DFT results

Calculations on wurtzite zinc telluride (-0.8% biaxial strain in the (10-10) plane) with N12 yield a mh* (harmonic average over directions) of 0.256 m0, a strain-induced change in total energy of 0.903 meV/atom and an avg. in-plane stress (+ = tension) of -0.762 GPa. Experiment gives unstrained ZnTe (F-43m) a hole mass of 0.68 m_e. Calculations on CdGe4Se5 (I4/mmm) with optPBE-vdW yield a mean atomic volume of 23 A^3/atom. Calculations on CrPt4Ni3 (I4/mmm) with DFT-LDA (remark: without LO-TO splitting) yield an ω_max(Γ) of 282 cm-1. Calculations on ScInS2 (P-3m1) with SCAN yield a formation energy of -1.5 eV atom⁻¹. With r²SCAN+D3(BJ)+SOC, we obtain for La4Y2Ge3Se3 (Cm) (remark: doubtful: it includes the strain energy of another functional's geometry) a formation energy of -1.7 eV atom⁻¹. With GW (G₀W₀@r²SCAN), we obtain for CaPtO3 (P6_322) a computed Eg (direct) of 4.453 eV. With WC, we obtain for Ti2Rh (I4/mmm) a density of electronic states g(E) within roughly 0.2 eV on either side of the Fermi level of 0.495 states/eV per atom and a ⟨vF⟩ of 3.960 10⁵ m/s. With PET-OMAD-S (machine-learned potential), we obtain for HfZr7 (Immm) (+1.2% biaxial strain in the (100) plane) a strain-induced change in total energy of 3.376 meV/atom and an avg. in-plane stress (+ = tension) of 1.992 GPa. Calculations on AgAuZnGeTe4 (I-4) with r²SCAN yield a calculated density of 6.528 g/cm³, an average nearest-neighbor distance ⟨dNN⟩ of 2.677 Å, an a-axis length of 6.172 Å, a unit cell dimension c of 12.73 Å and an average Au-site bond length (4 nearest neighbors) of 2.712 Å. Calculations on Fe2Co (I4/mmm) with GGA-PBEsol yield a density of electronic states g(E) within roughly 0.2 eV on either side of the Fermi level of 0.565 states/eV per atom, a ⟨vF⟩ of 4.400 10⁵ m/s, a degree of spin polarisation around EF of -43.67 %, a G_VRH of 104.3 GPa, an aggregate Young's modulus Y (VRH) of 269.9 GPa and a maximum site-projected spin moment of 2.618 Bohr magnetons. With r²SCAN+D3(BJ), we obtain for ZrSnSe2Te2 (P-3m1) (+3% biaxial strain in the (0001) plane) a density of electronic states g(E) within roughly 0.2 eV on either side of the Fermi level of 0.184 states/eV per atom, a strain-induced change in total energy of 16.03 meV/atom and an avg. in-plane stress (+ = tension) of 2.854 GPa. Calculations on Sr2ScNbO6 (Fm-3m) with GGA-PBEsol yield a G_VRH of 97.14 GPa, an aggregate Young's modulus Y (VRH) of 243.4 GPa, a stiffness matrix element C11 of 329.1 GPa, a stiffness matrix element C12 of 81.50 GPa and a stiffness matrix element C44 of 82.53 GPa. Calculations on barium hexafluorostannate (BaSnF6) (Fm-3m) (+1.6% biaxial strain in the (111) plane) with GW (G₀W₀@r²SCAN) yield a computed Eg (direct) of 10.41 eV. Calculations on RuCoPbO6 (P312) with PBEsol+DMFT yield a long-time d-shell moment in the paramagnet (maximum over sites) of 1.195 Bohr magnetons and an instantaneous d-shell moment (maximum over sites) of 1.998 Bohr magnetons. With GGA-PBEsol, we obtain for Ti2Mn2Pd2AlGe (P-4m2) a calculated density of 8.031 g/cm³, an average nearest-neighbor distance ⟨dNN⟩ of 2.570 Å, an a-axis length of 4.225 Å, a unit cell dimension c of 6.001 Å and an average Pd-site bond length (8 nearest neighbors) of 2.591 Å. Calculations on VSi (Fm-3m) with PET-OMat-S (machine-learned potential) yield a formation energy of 0.0 eV atom⁻¹.